DFT results

Pb5SnS4Se2 in P-3m1 by SevenNet-l3i5 (machine-learned potential) => bulk modulus 51 GPa
cubic ZnSr3O in Pm-3m, cubic by HSE06 => calculated band gap 0.0 eV
monoclinic YNaAs2O7 in C2, monoclinic, +2% [100] uniaxial strain, lateral dimensions fixed by PBEsol => energy relative to the unstrained cell 2.002 meV/atom, uniaxial stress, positive in tension 2.203 GPa
trigonal Al2In4PAs5 in P3m1, trigonal by revTPSS => volume 26 Å³/atom
rhombohedral CuIrBa2 in R3m, rhombohedral, P = 1 GPa by r2SCAN => calculated band gap 0.0 eV
InAsSnS in R3m by AM05 => density of states within about 0.2 eV of the Fermi level 0.153 states/eV per atom, mean Fermi velocity 4.565 10⁵ m/s
wurtzite BP, biaxially strained by -2% in the (0001) plane by M06-HF => calculated band gap 5.1 eV; vs experimental value: unstrained BP (F-43m): band gap = 2.0 eV (298 K)
orthorhombic Al3CuNiCo in Amm2, orthorhombic by HSE06 => calculated band gap 0.0 eV
hexagonal AgZrMg in P6_3/mmc, hexagonal by PET-MAD-S 1.6 (machine-learned potential) => lowest optical phonon at the zone centre (negative if imaginary) 71.99 cm⁻¹
rhombohedral Zn5CdS6 in R3m, rhombohedral by r2SCAN => calculated smallest direct gap 2.147 eV
tetragonal RuSc2Mg3 in P4/mmm, tetragonal by PBEsol => resistivity times mean free path, ρλ (in the basal plane) 15.06 10⁻¹⁶ Ω m², resistivity times mean free path, ρλ (along c) 12.46 10⁻¹⁶ Ω m², Poisson's ratio (Hill average) 0.260, longitudinal speed of sound in a polycrystal 5.376 km/s, transverse speed of sound in a polycrystal 3.063 km/s, elastic Debye temperature 369.9 K
rhombohedral Cd4RbP2As in R-3m, rhombohedral, biaxially strained by +1% in the (0001) plane by MACE-MPA-0 (machine-learned potential) => energy relative to the unstrained cell 1.373 meV/atom, mean in-plane stress, positive in tension 0.809 GPa
orthorhombic CaSrBa2O8 in Immm, orthorhombic by r2SCAN (remark: doubtful) => hole mass (harmonic mean over directions) 2.621 m_e
orthorhombic WGeSi in Cmmm, orthorhombic by HSE06 => calculated band gap 0.0 eV
CaTlSbI4Br2 in C2 by PBEsol => bulk modulus 14 GPa
A15 Nb3Ge in Pm-3n, cubic, uniaxially strained by +3% along [001] by MS2 => density of states within about 0.2 eV of the Fermi level 1.104 states/eV per atom
trigonal Sr3Se2Te in P-3m1, trigonal by PET-OMat-S+D3(BJ) (machine-learned potential) => formation energy -2.0 eV/atom
FrScO2 in I-42d by r2SCAN => lowest optical phonon at the zone centre (negative if imaginary) 37.72 cm⁻¹, mean electronic relative permittivity 3.433, long-wavelength refractive index (mean over directions) 1.853, birefringence (extraordinary less ordinary index) -0.021
HgTl2PbCl4 in C2/m by r2SCAN (remark: without LO-TO splitting) => highest zone-center phonon frequency 194 cm-1
monoclinic Ga2InBSb4 in Pm, monoclinic, biaxially strained by +1% in the (001) plane by MACE-MPA-0 (machine-learned potential) (remark: without LO-TO splitting) => highest zone-center phonon frequency 410 cm-1
tetragonal SnGeSi6 in P-42m, tetragonal by PBEsol => formation energy 0.1 eV/atom
Ga2S2Se in Cc, -2% biaxial strain in the (001) plane by Hartree-Fock (remark: without LO-TO splitting) => highest zone-center phonon frequency 432 cm-1
orthorhombic Be3HgS2Se2 in Pmm2, orthorhombic by HSE06 => calculated band gap 2.4 eV
orthorhombic PbNa2I4 in Cmmm, orthorhombic, biaxially strained by -1.2% in the (001) plane by r2SCAN => lattice constant a 9.030 Å, lattice constant b 12.88 Å, lattice constant c 4.632 Å, density 4.692 g/cm³, mean distance to the nearest neighbour 3.225 Å, shortest distance from Na to its first shell of neighbours 3.219 Å
monoclinic V2S5 in P2_1/m, monoclinic by TPSSh => calculated band gap 0.3 eV
cubic NbAg3Se4 in P-43m, cubic by PBEsol => volume 28 Å³/atom
Hf2N in P-3m1 by PBEsol => volume 15 Å³/atom
orthorhombic Au8TiTa in Cmmm, orthorhombic by vdW-DF-cx => calculated band gap 0.0 eV
HfTiInAl in P4mm by r2SCAN => lattice constant a 2.973 Å, lattice constant c 8.482 Å, density 8.153 g/cm³, mean distance to the nearest neighbour 2.880 Å
trigonal Ca3Ga3Si2TaO14 in P321, trigonal by HSE06 => calculated band gap 5.9 eV
Hf2NbRh6Zn3 in Immm, -1.5% uniaxial strain along [010] by MACE-MPA-0 (machine-learned potential) => energy relative to the unstrained cell 0.428 meV/atom, uniaxial stress, positive in tension -0.674 GPa
Bi2SiO5 in Cmc21, -3% uniaxial strain along [100] by PBEsol => lowest optical phonon at the zone centre (negative if imaginary) 62.78 cm⁻¹, mean electronic relative permittivity 5.078, long-wavelength refractive index (mean over directions) 2.253